With r2SCAN, we obtain for TiVGaC in P63mc a density of 5.95 g/cm³, an energy above competing phases of -2 meV/atom, a cohesive energy of 5.66 eV/atom and a states at Fermi level of 0.37 per eV per atom. With r2SCAN, we obtain for Sc$_{2}$Mo in P4/nmm a density of 4.82 g/cm³, an energy above competing phases of 45 meV/atom, a cohesive energy of 4.52 eV/atom and a states at Fermi level of 0.76 per eV per atom. With r2SCAN, we obtain for HfNiBi in F$\bar{4}$3m (ISPIN = 1) a density of 12.35 g/cm³, a cohesive energy of 4.67 eV/atom and a states at Fermi level of 0.558 per eV per atom. Calculations on In7V8MoO28 in P1 with r²SCAN+U yield a density of 4.94 g/cm³ and an energy above competing phases of 34 meV/atom. With r2SCAN, we obtain for YAu$_{3}$ in Pmmn a density of 14.23 g/cm³, an energy above competing phases of -27 meV/atom, a cohesive energy of 4.36 eV/atom and a states at Fermi level of 0.32 per eV per atom. With r2SCAN, we obtain for Li$_{2}$MgSi in P$\bar{4}$3m a density of 1.73 g/cm³, an energy above competing phases of 6 meV/atom and a cohesive energy of 2.66 eV/atom. Calculations on diyttrium trichloride in C2/m with vdW-DF3-opt2 yield a density of 3.73 g/cm³ and an energy above competing phases of -57 meV/atom. Calculations on Zn8Ti7MoN16 in P1 with r²SCANh yield a density of 5.09 g/cm³ and an energy above competing phases of 52 meV/atom.